Calculated properties

Within r2SCAN+U, a (011) slab of orthorhombic MgCrO$_{4}$ [Cmcm] is found to have a NH$_{3}$ adsorption energy at a metal or metalloid cation site of -1.15 eV. Within r2SCAN+U+rVV10, spinel MnRh$_{2}$O$_{4}$ is found to have a density of 6.76 g/cc and an energy above the lowest-energy combination of other phases of 0 meV/atom.